DFT results

compound	symmetry	system	theory	remark	substitution energy E_sub [eV]
Al2ZnO4 spinel	-	substitutional Rh impurity at the Al site (Rh_Al), site fraction 1/8	SevenNet-0 (machine-learned potential)	-	6.12
Zr5Te4	I4/m	Lu substituting for Zr (7-fold site), 1 in 15	GGA-PBEsol	-	0.05
Co2RhLa6	P-31m	substitutional Zr impurity at the La site (Zr_La), site fraction 1/18	PET-OMat-S (machine-learned potential)	-	0.69
AlInCdSe4	I-4	substitutional Cl impurity at the Se site (Cl_Se), site fraction 1/20	GAM	doubtful: it includes the strain energy of another functional's geometry	-0.13
TiCaGe2O7	C2	substitutional N impurity at the O site (N_O) (site 2 of 4), site fraction 1/21	SevenNet-l3i5 (machine-learned potential)	-	4.68
NiFeZr4	I422	substitutional Li impurity at the Ni site (Li_Ni), site fraction 1/4	r²SCAN	-	2.20
CdGeP2 chalcopyrite	-	substitutional Zn impurity at the Ge site (Zn_Ge), site fraction 1/8	r²SCAN	-	1.18
YScO3	Pnma	La substituting for Y, 1 in 8	HSE	-	0.39